compound, space group, case, method, remark, result
ZrTeHI, -, "Sb substituting for Te in a sheet, 1 in 9", HSEsol, doubtful, electron affinity 3.90 eV
intermetallic Mg₂Sc₂RhAg₃, I4/mmm, -, DFT-r2SCAN, -, density of states within about 0.4 eV of the Fermi level 0.563 states/eV per atom; energy of mixing from Sc4RhAg3 and Mg4RhAg3 in the P4/mmm structure -15.13 meV/atom
Ba₅Se₂S₂Te, Immm, -, DFT-PBEsol, -, energy of mixing from Ba5Se4Te and Ba5S4Te in the Immm structure 8.635 meV/atom; hole mass (harmonic mean over directions) 0.506 m_e
Ta₂W₂S₇Se, Cm, "isolated sheet, 2 layers", HSE06+D3(BJ), doubtful, electron affinity 5.71 eV
Ni6AuZn5, P2/m, "neutral Au-on-Ni antisite (next to 2 Au, 4 Ni and 6 Zn), 24-atom cell", HISS, -, density of states within about 0.4 eV of the Fermi level 0.211 states/eV per atom
BaAl2O4, P6322, "As substituting for O (5-fold site), 1 in 24", r²SCAN+D3(BJ)-ATM, -, substitution energy 7.45 eV
intermetallic ScPtAg, P4/nmm, "Sc_Ag[0] defect, 24-atom cell, from the pure elements", DFT-r2SCAN, -, defect formation energy 0.39 eV
TiPt₂Se₃Te₃, P3m1, "Sb_Te defect (site 1 of 3), 1 in 12", HSE06+D3(BJ), -, net spin moment of the cell 2.085 μB; largest spin moment on one atom 0.622 μB
Ge₃Si, Pmm2, "In_Ge defect (next to 4 Ge), 1 in 24", DFT-r2SCAN, -, lattice constant a 3.944 Å; lattice constant b 6.577 Å; lattice constant c 6.891 Å; mean distance from the doped site to its 4 nearest neighbours 2.577 Å; change in volume per atom 1.386 %
MnFe2CoNi2, P4mm, "(110) surface, 3.5 Å film", MEAM (force field), -, surface energy 1.96 J/m²
Sc₂PBi, R3m, -, MS0, -, density of states within about 0.2 eV of the Fermi level 0.721 states/eV per atom; mean Fermi velocity 3.463 10⁵ m/s
zirconium aluminum oxide (Zr₃AlO), Cmcm, "Alᵢ[0] defect, 30-atom cell", HSE12s, -, density of states within about 0.4 eV of the Fermi level 0.477 states/eV per atom
Mg2Pd, I41/amd, "neutral Mg vacancy (14-fold site), 48-atom cell", DFT-r2SCAN, -, density of states within about 0.4 eV of the Fermi level 0.364 states/eV per atom
intermetallic FePt₃(100) surface, I4/mmm, 5.8 Å film, DFT-PBEsol, -, surface energy 2.35 J/m²
Ba2Sr6Au, Fm-3m, -, DFT-HSE06, doubtful: it includes the strain energy of another functional's geometry, energy of formation -0.18 eV per atom
rhenium ditelluride, P1̄, "isolated sheet, 1 layer", r²SCAN+D3(BJ), -, electron affinity 3.72 eV